Relaxed structures from a DFT study of interstitial Ni at the Si core of the basal 90° Shockley partial in SiC (P63mc)

They can include metastable forms and reference structures, such as a clean host or a free molecule. Learned potentials proposed many of the starting structures, and made any amorphous part.

The defect in the dipole's cell (C448NiSi448, charge +2), relaxed in r2SCAN:
897
Lattice="19.5304 -20.1947 -1.4829 17.7455 20.1947 1.5496 0 0 12.3107" pbc="T T T"
C 7.012 -2.979 -0.085
Si 5.335 -2.253 -0.104
C 19.103 -17.97 -0.034
Si 20.906 -17.345 -0.035
C 20.983 -15.452 -0.011
C 15.688 -15.425 -0.012
Si 17.467 -14.799 -0.007
Si 22.778 -14.828 -0.004
C 17.498 -12.908 0.013
C 22.814 -12.923 0.022
Si 15.737 -12.274 0.015
Si 21.042 -12.288 0.021
Si 26.389 -12.32 0.046
C 10.428 -10.414 0.024
C 15.734 -10.397 0.033
C 21.051 -10.392 0.04
Si 13.962 -9.776 0.033
Si 19.271 -9.761 0.041
Si 24.618 -9.755 0.049
C 8.647 -7.95 0.005
Si 10.419 -7.354 0.037
C 31.818 -5.326 0.033
Si 6.935 -4.851 -0.033
C 33.745 -2.813 0
C 28.195 -2.652 0.028
Si 31.986 -2.168 -0.008
C 26.398 -10.399 0.052
C 13.94 -7.9 0.051
C 19.248 -7.865 0.06
C 24.614 -7.835 0.063
C 29.975 -7.832 0.055
Si 15.694 -7.258 0.06
Si 21.019 -7.235 0.065
Si 26.398 -7.194 0.067
C 10.411 -5.507 0.061
C 15.642 -5.375 0.084
C 20.964 -5.341 0.085
C 26.384 -5.267 0.081
Si 12.137 -4.817 0.084
Si 17.388 -4.729 0.089
Si 22.73 -4.701 0.093
Si 28.186 -4.617 0.052
C 12.083 -2.934 0.132
C 17.274 -2.836 0.112
C 22.609 -2.802 0.124
Si 15.476 -2.219 0.123
Si 20.78 -2.191 0.117
Si 26.266 -2.095 0.114
C 15.252 -0.334 0.15
C 20.576 -0.305 0.132
Si 18.761 0.324 0.125
Si 10.319 -2.407 0.156
Si 13.423 0.279 0.197
Si 24.044 0.396 0.185
C 25.966 -0.194 0.279
C 9.896 -0.574 0.452
C 8.309 -0.558 1.1
C 4.439 -2.875 1.447
Si 7.89 -2.391 1.441
C 2.932 -0.319 1.411
C 29.648 -0.22 1.379
Si 4.762 0.292 1.364
C 4.939 2.183 1.429
Si 6.779 2.766 1.438
Si 18.253 -17.331 1.509
C 23.657 -15.472 1.531
C 18.328 -15.441 1.528
Si 14.837 -14.771 1.532
Si 20.113 -14.812 1.532
Si 7.766 -7.347 1.538
C 7.779 -5.493 1.521
C 31.01 -2.771 1.54
Si 2.717 -2.214 1.451
Si 34.68 -2.19 1.531
Si 29.223 -2.095 1.531
C 34.878 -0.293 1.491
Si 36.691 0.333 1.501
Si 31.456 0.389 1.462
C 31.586 2.274 1.507
Si 33.371 2.888 1.519
C 6.82 4.675 1.494
C 28.179 4.871 1.544
Si 29.948 5.459 1.548
Si 10.431 10.429 1.545
C 15.801 12.308 1.531
C 21.1 12.284 1.534
Si 17.586 12.93 1.528
Si 22.871 12.889 1.535
Si 12.246 12.961 1.532
C 17.646 14.824 1.507
C 22.909 14.764 1.511
Si 14.107 15.477 1.507
Si 19.439 15.451 1.501
C 19.557 17.349 1.47
Si 17.816 17.994 1.472
C 14.856 -12.893 1.551
C 20.15 -12.914 1.555
C 25.488 -12.947 1.577
Si 13.093 -12.266 1.553
Si 18.384 -12.282 1.556
Si 23.713 -12.298 1.567
C 13.087 -10.404 1.568
C 18.387 -10.394 1.575
C 23.724 -10.391 1.583
Si 11.313 -9.802 1.566
Si 16.613 -9.764 1.576
Si 21.942 -9.757 1.583
Si 27.291 -9.756 1.595
C 11.301 -7.943 1.577
C 16.586 -7.876 1.596
C 21.927 -7.851 1.6
C 27.297 -7.824 1.602
Si 13.052 -7.295 1.592
Si 18.349 -7.244 1.601
Si 23.706 -7.215 1.605
Si 29.083 -7.188 1.596
C 13.018 -5.424 1.619
C 18.292 -5.356 1.623
C 23.667 -5.309 1.623
C 29.099 -5.252 1.588
Si 9.542 -4.916 1.602
Si 14.749 -4.752 1.628
Si 20.048 -4.717 1.628
Si 25.446 -4.651 1.626
Si 30.933 -4.679 1.571
C 25.365 -2.738 1.647
C 10.509 2.085 1.648
C 15.936 2.202 1.647
C 21.25 2.23 1.639
C 26.429 2.399 1.644
Si 12.302 2.768 1.646
Si 17.695 2.839 1.636
Si 22.979 2.886 1.645
Si 28.156 3.035 1.559
C 12.236 4.671 1.603
C 17.613 4.726 1.608
C 22.92 4.764 1.607
Si 8.627 5.284 1.561
Si 14.018 5.33 1.602
Si 19.374 5.368 1.604
Si 24.657 5.442 1.598
C 8.636 7.217 1.555
C 13.991 7.238 1.578
C 19.338 7.258 1.581
C 24.642 7.305 1.577
C 29.953 7.321 1.561
Si 12.204 7.86 1.57
Si 17.556 7.88 1.577
Si 22.865 7.9 1.578
Si 28.179 7.929 1.564
C 12.207 9.775 1.551
C 17.55 9.77 1.557
C 22.856 9.768 1.562
Si 15.776 10.405 1.551
Si 21.087 10.399 1.555
Si 26.396 10.385 1.565
C 9.557 -3.086 1.666
C 14.649 -2.86 1.659
C 19.928 -2.823 1.651
Si 12.865 -2.26 1.68
Si 18.117 -2.203 1.652
Si 23.49 -2.165 1.656
C 17.917 -0.317 1.664
C 23.245 -0.281 1.7
Si 16.1 0.309 1.679
Si 21.416 0.342 1.668
C 12.575 -0.378 1.762
Si 10.703 0.186 1.891
Si 26.645 0.567 1.908
Si 7.493 0.207 2.747
C 5.62 -0.36 2.875
Si 28.839 0.559 2.859
C 19.106 -17.97 3.044
Si 20.907 -17.345 3.043
Si 6.935 -4.851 3.045
C 7.012 -2.979 2.993
Si 5.335 -2.253 2.974
C 32.252 -0.27 2.998
Si 2.078 0.321 2.958
Si 34.054 0.349 3.032
C 7.685 2.105 2.967
C 2.242 2.212 2.982
Si 4.059 2.825 2.976
Si 5.931 5.33 3.034
C 14.979 14.838 3.048
C 20.29 14.807 3.045
Si 22.072 15.423 3.041
Si 16.784 15.462 3.043
C 16.9 17.362 3.017
C 20.984 -15.452 3.067
C 15.69 -15.424 3.065
Si 17.467 -14.799 3.07
Si 22.778 -14.828 3.074
C 17.499 -12.908 3.091
C 22.814 -12.922 3.1
Si 15.738 -12.272 3.093
Si 21.042 -12.287 3.098
Si 26.389 -12.319 3.124
C 10.428 -10.413 3.101
C 15.735 -10.396 3.111
C 21.051 -10.391 3.117
C 26.398 -10.399 3.13
Si 13.963 -9.775 3.111
Si 19.272 -9.76 3.118
Si 24.619 -9.753 3.126
C 8.647 -7.949 3.083
C 13.94 -7.899 3.129
C 19.249 -7.864 3.137
C 24.615 -7.832 3.141
C 29.975 -7.831 3.134
Si 10.419 -7.353 3.115
Si 15.694 -7.258 3.137
Si 21.02 -7.233 3.142
Si 26.398 -7.186 3.142
C 10.412 -5.507 3.139
C 31.817 -5.322 3.111
Si 28.181 -4.591 3.122
C 33.743 -2.816 3.075
C 28.175 -2.605 3.091
Si 31.981 -2.162 3.067
C 34.208 2.238 3.052
C 29.017 2.402 3.056
Si 9.544 2.691 3.139
Si 30.775 2.954 3.059
C 9.527 4.625 3.118
C 14.934 4.709 3.147
C 20.274 4.738 3.146
C 25.543 4.837 3.136
C 30.814 4.819 3.076
Si 11.319 5.294 3.133
Si 16.706 5.354 3.142
Si 22.024 5.388 3.142
Si 27.296 5.477 3.096
C 11.31 7.218 3.111
C 16.671 7.251 3.119
C 21.995 7.27 3.119
C 27.294 7.33 3.1
Si 9.53 7.86 3.095
Si 14.883 7.87 3.114
Si 20.216 7.886 3.117
Si 25.517 7.92 3.112
C 9.537 9.785 3.085
C 14.883 9.77 3.094
C 20.207 9.768 3.097
C 25.51 9.776 3.105
Si 13.106 10.41 3.088
Si 18.437 10.403 3.092
Si 23.736 10.39 3.098
C 13.128 12.324 3.073
C 18.458 12.299 3.07
C 23.739 12.261 3.079
Si 14.923 12.939 3.068
Si 20.235 12.919 3.068
C 15.642 -5.375 3.162
C 20.967 -5.339 3.162
C 26.384 -5.257 3.155
Si 12.137 -4.817 3.162
Si 17.388 -4.728 3.166
Si 22.734 -4.697 3.167
C 12.083 -2.934 3.209
C 17.273 -2.836 3.189
C 22.623 -2.799 3.189
Si 10.319 -2.407 3.233
Si 15.476 -2.219 3.2
Si 20.788 -2.19 3.187
Si 26.227 -2.082 3.201
C 15.252 -0.334 3.227
C 20.579 -0.305 3.201
Si 18.763 0.324 3.198
C 13.244 2.17 3.198
C 18.603 2.215 3.178
C 23.864 2.261 3.185
Si 15.015 2.818 3.181
Si 20.349 2.854 3.174
Si 25.559 2.983 3.18
Si 13.423 0.279 3.274
Si 24.042 0.373 3.264
C 25.838 -0.223 3.362
C 9.896 -0.573 3.53
C 8.309 -0.558 4.178
C 29.628 -0.193 4.407
Si 4.761 0.293 4.442
C 4.439 -2.875 4.525
Si 7.89 -2.391 4.519
Si 2.717 -2.214 4.529
C 2.931 -0.318 4.49
Si 31.424 0.388 4.518
C 4.938 2.183 4.507
Si 6.779 2.766 4.515
C 19.558 17.349 4.547
Si 17.819 17.994 4.549
C 18.009 19.891 4.521
Si 18.254 -17.33 4.585
C 23.657 -15.472 4.609
C 18.33 -15.441 4.605
Si 14.837 -14.771 4.607
Si 20.114 -14.811 4.609
C 14.856 -12.892 4.628
C 20.151 -12.913 4.632
Si 13.093 -12.265 4.629
Si 18.385 -12.281 4.633
Si 23.712 -12.298 4.645
C 13.087 -10.403 4.646
Si 11.312 -9.802 4.644
Si 7.766 -7.347 4.615
C 7.779 -5.493 4.598
Si 30.929 -4.667 4.646
C 31.003 -2.76 4.615
Si 34.683 -2.19 4.606
Si 29.215 -2.055 4.591
C 34.892 -0.294 4.57
Si 36.695 0.333 4.579
C 31.592 2.275 4.582
Si 33.37 2.886 4.594
Si 28.165 3.032 4.611
C 6.82 4.675 4.572
C 28.177 4.874 4.621
Si 8.627 5.284 4.639
Si 29.949 5.459 4.62
C 8.636 7.217 4.633
C 29.953 7.323 4.638
Si 12.204 7.86 4.648
Si 28.179 7.93 4.641
C 12.207 9.775 4.63
C 17.55 9.77 4.634
C 22.855 9.769 4.639
Si 10.431 10.43 4.624
Si 15.777 10.404 4.629
Si 21.087 10.399 4.633
Si 26.396 10.386 4.643
C 15.801 12.307 4.609
C 21.1 12.284 4.611
Si 17.587 12.929 4.606
Si 22.871 12.889 4.612
Si 12.245 12.965 4.61
C 17.647 14.823 4.584
C 22.909 14.764 4.589
Si 14.107 15.478 4.585
Si 19.439 15.451 4.579
C 25.487 -12.947 4.655
C 18.387 -10.394 4.652
C 23.724 -10.391 4.661
Si 16.613 -9.763 4.654
Si 21.941 -9.757 4.66
Si 27.291 -9.754 4.672
C 11.301 -7.943 4.654
C 16.587 -7.875 4.673
C 21.927 -7.852 4.678
C 27.296 -7.821 4.678
Si 13.052 -7.295 4.67
Si 18.349 -7.243 4.679
Si 23.704 -7.215 4.682
Si 29.081 -7.18 4.67
C 13.018 -5.424 4.697
C 18.293 -5.355 4.7
C 23.664 -5.312 4.7
C 29.094 -5.237 4.661
Si 9.542 -4.916 4.679
Si 14.75 -4.751 4.705
Si 20.049 -4.716 4.704
Si 25.442 -4.654 4.702
C 9.557 -3.086 4.744
C 14.65 -2.859 4.737
C 19.931 -2.822 4.723
C 25.35 -2.75 4.732
Si 18.119 -2.202 4.727
Si 23.478 -2.161 4.734
C 17.918 -0.317 4.739
Si 21.403 0.34 4.746
C 10.509 2.084 4.726
C 15.936 2.202 4.724
C 21.243 2.23 4.717
C 26.431 2.388 4.712
Si 12.302 2.768 4.724
Si 17.695 2.838 4.713
Si 22.974 2.883 4.715
C 12.236 4.671 4.681
C 17.613 4.726 4.686
C 22.917 4.763 4.684
Si 14.019 5.33 4.68
Si 19.374 5.368 4.681
Si 24.656 5.441 4.671
C 13.992 7.238 4.656
C 19.338 7.258 4.659
C 24.641 7.305 4.654
Si 17.556 7.88 4.655
Si 22.865 7.9 4.655
Si 12.865 -2.26 4.758
C 12.576 -0.378 4.84
C 23.203 -0.282 4.775
Si 16.101 0.309 4.755
Si 26.612 0.543 4.944
Si 10.703 0.186 4.969
Si 7.493 0.207 5.825
Si 28.829 0.554 5.897
C 5.62 -0.36 5.953
Si 2.077 0.321 6.038
C 7.685 2.105 6.045
C 19.103 -17.97 6.123
Si 20.906 -17.345 6.121
C 20.983 -15.452 6.145
C 15.692 -15.422 6.142
Si 17.468 -14.798 6.147
Si 6.935 -4.851 6.122
C 7.012 -2.979 6.071
C 33.747 -2.816 6.149
Si 5.335 -2.253 6.052
Si 31.988 -2.157 6.133
C 32.26 -0.267 6.056
Si 34.055 0.35 6.101
C 2.241 2.213 6.06
C 34.212 2.239 6.128
C 29.011 2.4 6.124
Si 4.058 2.825 6.054
Si 30.774 2.952 6.123
Si 5.931 5.33 6.112
C 18.458 12.299 6.148
Si 14.923 12.939 6.145
Si 20.235 12.919 6.146
C 14.98 14.837 6.126
C 20.291 14.807 6.123
Si 22.072 15.423 6.119
Si 16.785 15.462 6.12
C 16.902 17.361 6.093
Si 22.778 -14.828 6.151
C 17.499 -12.907 6.168
C 22.814 -12.922 6.178
Si 15.739 -12.271 6.169
Si 21.042 -12.288 6.176
Si 26.389 -12.319 6.201
C 10.427 -10.413 6.18
C 15.735 -10.395 6.188
C 21.051 -10.392 6.195
C 26.398 -10.398 6.207
Si 13.963 -9.775 6.189
Si 19.271 -9.761 6.196
Si 24.618 -9.753 6.204
C 8.647 -7.95 6.16
C 13.94 -7.899 6.207
C 19.248 -7.864 6.215
C 24.614 -7.833 6.218
C 29.974 -7.827 6.21
Si 10.419 -7.353 6.193
Si 15.695 -7.257 6.215
Si 21.018 -7.235 6.219
Si 26.398 -7.188 6.219
C 10.412 -5.507 6.217
C 15.643 -5.375 6.239
C 20.964 -5.341 6.239
C 26.383 -5.26 6.231
C 31.816 -5.32 6.185
Si 12.137 -4.817 6.239
Si 17.389 -4.728 6.243
Si 22.73 -4.701 6.243
Si 28.179 -4.583 6.197
C 28.17 -2.594 6.168
Si 9.544 2.691 6.216
Si 20.345 2.855 6.249
Si 25.557 2.98 6.238
C 9.527 4.625 6.196
C 14.934 4.709 6.225
C 20.272 4.739 6.224
C 25.542 4.835 6.21
C 30.813 4.819 6.152
Si 11.319 5.294 6.21
Si 16.706 5.353 6.22
Si 22.022 5.388 6.217
Si 27.295 5.48 6.166
C 11.31 7.218 6.188
C 16.671 7.251 6.197
C 21.994 7.27 6.197
C 27.292 7.333 6.177
Si 9.53 7.86 6.173
Si 14.883 7.87 6.192
Si 20.216 7.886 6.194
Si 25.516 7.922 6.189
C 9.536 9.786 6.162
C 14.882 9.771 6.171
C 20.207 9.768 6.175
C 25.51 9.777 6.183
Si 13.106 10.411 6.166
Si 18.437 10.404 6.17
Si 23.736 10.391 6.175
C 13.129 12.325 6.15
C 23.739 12.261 6.156
C 12.083 -2.933 6.287
C 17.276 -2.835 6.266
C 22.609 -2.803 6.265
Si 10.319 -2.407 6.311
Si 15.478 -2.219 6.277
Si 20.778 -2.189 6.264
Si 26.22 -2.084 6.269
C 15.254 -0.334 6.305
C 20.564 -0.304 6.28
Si 18.757 0.324 6.277
Si 24.01 0.371 6.322
C 13.244 2.17 6.276
C 18.6 2.215 6.256
C 23.859 2.262 6.259
Si 15.016 2.818 6.259
C 25.795 -0.232 6.41
Si 13.424 0.279 6.352
C 9.896 -0.574 6.607
C 8.309 -0.558 7.256
C 29.669 -0.19 7.446
Si 4.762 0.292 7.52
C 4.438 -2.875 7.603
Si 7.89 -2.391 7.597
Si 2.717 -2.214 7.606
C 2.932 -0.318 7.568
Si 31.45 0.392 7.569
C 4.938 2.183 7.585
Si 6.779 2.766 7.593
C 6.82 4.675 7.649
C 19.557 17.349 7.625
Si 17.817 17.994 7.627
C 18.007 19.891 7.603
Si 18.251 -17.331 7.664
C 23.657 -15.472 7.686
C 18.327 -15.442 7.684
Si 14.841 -14.765 7.683
Si 20.113 -14.812 7.688
C 14.857 -12.89 7.705
C 20.15 -12.914 7.71
C 25.487 -12.947 7.732
Si 13.092 -12.266 7.707
Si 18.384 -12.282 7.711
Si 23.712 -12.298 7.722
C 13.087 -10.404 7.724
C 18.387 -10.394 7.731
C 23.724 -10.391 7.738
Si 11.312 -9.802 7.721
Si 16.613 -9.763 7.732
Si 21.94 -9.759 7.738
Si 27.291 -9.754 7.749
C 11.301 -7.944 7.732
Si 7.766 -7.347 7.693
Si 13.053 -7.295 7.748
Si 29.08 -7.18 7.747
C 7.779 -5.494 7.676
C 29.093 -5.235 7.738
Si 30.931 -4.669 7.72
C 31.019 -2.762 7.682
Si 34.678 -2.19 7.682
Si 29.242 -2.062 7.653
C 34.874 -0.292 7.654
Si 36.689 0.334 7.661
C 31.596 2.279 7.655
Si 33.374 2.889 7.666
Si 28.16 3.049 7.661
C 28.176 4.882 7.695
Si 8.627 5.284 7.716
Si 24.655 5.441 7.744
Si 29.95 5.464 7.692
C 8.635 7.217 7.711
C 13.991 7.238 7.733
C 19.338 7.258 7.737
C 24.642 7.305 7.731
C 29.953 7.325 7.715
Si 12.203 7.86 7.725
Si 17.556 7.88 7.733
Si 22.865 7.9 7.732
Si 28.179 7.929 7.718
C 12.206 9.776 7.707
C 17.55 9.77 7.712
C 22.856 9.768 7.717
Si 10.43 10.432 7.7
Si 15.777 10.405 7.707
Si 21.087 10.399 7.711
Si 26.396 10.385 7.72
C 15.801 12.308 7.687
C 21.1 12.284 7.689
Si 17.587 12.93 7.684
Si 22.871 12.889 7.69
Si 12.245 12.967 7.685
C 17.647 14.823 7.662
C 22.909 14.764 7.666
Si 14.107 15.479 7.66
Si 19.439 15.451 7.657
C 16.586 -7.875 7.751
C 21.924 -7.854 7.756
C 27.295 -7.82 7.756
Si 18.349 -7.244 7.757
Si 23.701 -7.22 7.76
C 13.018 -5.423 7.774
C 18.293 -5.356 7.778
C 23.658 -5.317 7.778
Si 9.542 -4.916 7.757
Si 14.75 -4.751 7.783
Si 20.048 -4.716 7.783
Si 25.434 -4.673 7.773
C 9.557 -3.086 7.822
C 14.65 -2.859 7.814
C 19.931 -2.821 7.804
C 25.32 -2.768 7.787
Si 12.866 -2.26 7.835
Si 18.118 -2.202 7.807
Si 23.451 -2.163 7.805
C 17.918 -0.316 7.821
C 23.189 -0.281 7.85
Si 16.101 0.309 7.835
Si 21.389 0.342 7.822
C 10.509 2.085 7.803
C 15.936 2.202 7.803
C 21.24 2.231 7.794
C 26.43 2.395 7.782
Si 12.302 2.768 7.802
Si 17.694 2.839 7.792
Si 22.969 2.888 7.785
C 12.236 4.671 7.759
C 17.613 4.726 7.764
C 22.917 4.766 7.76
Si 14.018 5.33 7.757
Si 19.374 5.368 7.759
C 12.576 -0.377 7.918
Si 26.572 0.546 7.933
Si 10.704 0.186 8.047
Si 7.493 0.207 8.902
Si 28.93 0.656 8.872
C 5.62 -0.36 9.03
C 7.012 -2.979 9.148
Si 5.335 -2.253 9.129
C 32.214 -0.269 9.149
Si 2.077 0.321 9.115
C 7.685 2.105 9.123
C 2.241 2.212 9.138
Si 4.058 2.825 9.132
C 19.102 -17.971 9.2
Si 20.906 -17.345 9.199
C 20.983 -15.452 9.223
C 15.686 -15.424 9.22
Si 17.467 -14.799 9.226
Si 22.778 -14.828 9.229
C 17.498 -12.908 9.247
Si 15.737 -12.273 9.248
C 8.647 -7.95 9.238
Si 6.935 -4.851 9.2
C 33.741 -2.813 9.229
C 28.246 -2.63 9.236
Si 31.979 -2.167 9.212
Si 34.043 0.352 9.189
C 34.202 2.239 9.208
C 29.022 2.438 9.188
Si 30.79 2.974 9.191
C 30.817 4.829 9.228
Si 5.931 5.33 9.189
Si 27.298 5.474 9.247
C 9.536 9.786 9.239
C 14.882 9.771 9.249
Si 13.106 10.411 9.243
Si 18.437 10.404 9.247
C 13.128 12.325 9.226
C 18.458 12.299 9.226
C 23.739 12.26 9.234
Si 14.923 12.939 9.222
Si 20.235 12.919 9.224
C 14.979 14.839 9.203
C 20.29 14.807 9.2
Si 22.072 15.423 9.196
Si 16.784 15.463 9.197
C 16.899 17.362 9.172
C 22.814 -12.923 9.255
Si 21.042 -12.288 9.254
Si 26.389 -12.319 9.279
C 10.428 -10.414 9.257
C 15.735 -10.396 9.267
C 21.05 -10.393 9.272
C 26.398 -10.399 9.284
Si 13.962 -9.776 9.267
Si 19.271 -9.761 9.274
Si 24.618 -9.755 9.281
C 13.94 -7.9 9.285
C 19.248 -7.865 9.293
C 24.613 -7.834 9.296
C 29.974 -7.829 9.286
Si 10.419 -7.354 9.27
Si 15.694 -7.258 9.293
Si 21.018 -7.235 9.298
Si 26.396 -7.19 9.299
C 10.412 -5.507 9.294
C 15.643 -5.375 9.317
C 20.965 -5.341 9.318
C 26.378 -5.256 9.313
C 31.817 -5.323 9.261
Si 12.138 -4.817 9.317
Si 17.388 -4.728 9.322
Si 22.73 -4.702 9.325
Si 28.178 -4.599 9.277
C 17.275 -2.835 9.345
Si 20.78 -2.189 9.347
Si 26.075 -2.157 9.349
C 18.602 2.215 9.335
C 23.853 2.268 9.333
Si 9.544 2.691 9.294
Si 15.016 2.818 9.337
Si 20.347 2.856 9.329
Si 25.55 2.99 9.303
C 9.527 4.625 9.273
C 14.934 4.709 9.303
C 20.273 4.739 9.303
C 25.542 4.838 9.286
Si 11.319 5.294 9.288
Si 16.706 5.354 9.298
Si 22.023 5.389 9.296
C 11.31 7.219 9.266
C 16.671 7.251 9.275
C 21.995 7.27 9.275
C 27.294 7.327 9.258
Si 9.53 7.861 9.25
Si 14.883 7.87 9.269
Si 20.216 7.886 9.272
Si 25.517 7.919 9.267
C 20.207 9.768 9.253
C 25.511 9.775 9.26
Si 23.736 10.39 9.253
C 12.083 -2.933 9.364
C 22.614 -2.8 9.353
Si 10.32 -2.407 9.389
Si 15.477 -2.219 9.356
C 15.253 -0.334 9.383
C 20.573 -0.303 9.367
Si 13.424 0.279 9.43
Si 18.759 0.324 9.359
Si 23.972 0.389 9.389
C 13.244 2.17 9.354
C 25.753 -0.226 9.452
C 9.896 -0.574 9.685
Ni 27.656 -0.677 9.847
C 8.309 -0.558 10.333
C 2.932 -0.319 10.645
C 29.517 -0.218 10.602
Si 4.762 0.292 10.597
Si 18.251 -17.331 10.741
C 4.438 -2.876 10.68
Si 7.891 -2.391 10.674
Si 2.717 -2.214 10.684
C 34.877 -0.293 10.727
Si 36.691 0.333 10.736
Si 31.432 0.407 10.666
C 4.938 2.183 10.662
C 31.573 2.28 10.736
Si 6.779 2.766 10.671
Si 33.37 2.889 10.748
C 6.82 4.675 10.727
C 17.646 14.824 10.74
C 22.909 14.764 10.744
Si 14.106 15.478 10.738
Si 19.438 15.451 10.734
C 19.556 17.349 10.703
Si 17.816 17.994 10.704
C 18.007 19.891 10.679
C 23.657 -15.472 10.764
C 18.327 -15.442 10.761
Si 14.836 -14.775 10.764
Si 20.113 -14.812 10.765
C 14.853 -12.897 10.783
C 20.15 -12.914 10.788
C 25.487 -12.947 10.81
Si 13.091 -12.267 10.786
Si 18.384 -12.282 10.789
Si 23.712 -12.299 10.8
C 13.087 -10.405 10.801
C 18.387 -10.395 10.808
C 23.724 -10.392 10.816
Si 11.312 -9.802 10.799
Si 16.613 -9.764 10.809
Si 21.94 -9.759 10.816
Si 27.291 -9.756 10.827
C 11.301 -7.944 10.81
C 16.586 -7.875 10.829
C 21.924 -7.855 10.833
C 27.296 -7.823 10.834
Si 7.766 -7.347 10.771
Si 13.052 -7.295 10.825
Si 18.349 -7.244 10.835
Si 23.701 -7.222 10.839
Si 29.082 -7.188 10.825
C 7.779 -5.494 10.754
C 29.096 -5.247 10.816
Si 9.542 -4.916 10.834
Si 30.938 -4.687 10.801
C 31.033 -2.779 10.776
Si 29.254 -2.158 10.795
Si 34.678 -2.19 10.762
Si 28.165 3.02 10.751
C 12.236 4.671 10.836
C 17.613 4.726 10.842
C 22.919 4.765 10.84
C 28.178 4.857 10.779
Si 8.627 5.284 10.794
Si 14.018 5.33 10.835
Si 19.374 5.368 10.837
Si 24.657 5.441 10.826
Si 29.948 5.457 10.772
C 8.635 7.217 10.788
C 13.991 7.238 10.811
C 19.339 7.258 10.814
C 24.642 7.304 10.809
C 29.952 7.319 10.793
Si 12.203 7.86 10.803
Si 17.556 7.88 10.81
Si 22.865 7.9 10.81
Si 28.179 7.929 10.797
C 12.207 9.776 10.784
C 17.55 9.771 10.79
C 22.856 9.768 10.795
Si 10.43 10.43 10.777
Si 15.776 10.405 10.784
Si 21.087 10.399 10.788
Si 26.396 10.385 10.798
C 15.801 12.308 10.764
C 21.1 12.284 10.767
Si 17.586 12.93 10.761
Si 22.872 12.889 10.768
Si 12.245 12.964 10.762
C 13.018 -5.424 10.852
C 18.292 -5.356 10.856
C 23.658 -5.319 10.858
Si 14.75 -4.752 10.861
Si 20.048 -4.717 10.861
Si 25.433 -4.674 10.87
C 9.557 -3.086 10.899
C 14.65 -2.86 10.892
C 19.93 -2.822 10.884
C 25.318 -2.767 10.918
Si 12.865 -2.26 10.913
Si 18.118 -2.202 10.885
Si 23.458 -2.167 10.905
C 17.917 -0.317 10.899
C 23.229 -0.277 10.947
Si 16.1 0.309 10.913
Si 21.404 0.343 10.911
C 10.509 2.085 10.881
C 15.936 2.202 10.881
C 21.247 2.231 10.874
C 26.423 2.412 10.859
Si 12.302 2.768 10.879
Si 17.695 2.839 10.87
Si 22.974 2.891 10.87
C 12.576 -0.378 10.995
Si 26.404 0.611 11.012
Si 10.703 0.186 11.124
Si 7.494 0.207 11.98
C 5.62 -0.36 12.108
C 32.22 -0.266 12.217
Si 2.078 0.321 12.192
Si 29.05 0.565 12.176
C 7.685 2.105 12.2
C 2.241 2.212 12.215
Si 4.058 2.825 12.209
C 16.898 17.362 12.249
Si 34.046 0.352 12.258
C 34.202 2.239 12.284
C 28.98 2.371 12.292
Si 30.781 2.952 12.291
C 30.802 4.811 12.31
Si 5.931 5.33 12.267
Si 27.3 5.475 12.328
C 11.31 7.218 12.343
C 27.295 7.328 12.333
Si 9.53 7.86 12.328
Si 14.883 7.87 12.347
Si 25.518 7.919 12.345
C 9.537 9.785 12.317
C 14.882 9.771 12.326
C 20.207 9.768 12.331
C 25.511 9.775 12.338
Si 13.106 10.41 12.321
Si 18.437 10.404 12.325
Si 23.736 10.39 12.331
C 13.128 12.325 12.304
C 18.458 12.299 12.303
C 23.739 12.26 12.312
Si 14.923 12.939 12.3
Si 20.235 12.919 12.301
C 14.978 14.839 12.281
C 20.29 14.807 12.278
Si 22.072 15.423 12.274
Si 16.784 15.462 12.275
C 13.244 2.17 12.431
C 18.604 2.215 12.412
C 23.871 2.271 12.415
Si 9.544 2.691 12.372
Si 15.015 2.818 12.415
Si 20.35 2.856 12.409
Si 25.562 2.997 12.422
C 9.527 4.625 12.351
C 14.934 4.709 12.38
C 20.274 4.739 12.38
C 25.546 4.841 12.368
Si 11.319 5.294 12.366
Si 16.706 5.354 12.376
Si 22.024 5.388 12.376
C 16.671 7.251 12.352
C 21.995 7.27 12.353
Si 20.216 7.886 12.35
C 18.007 19.891 13.756
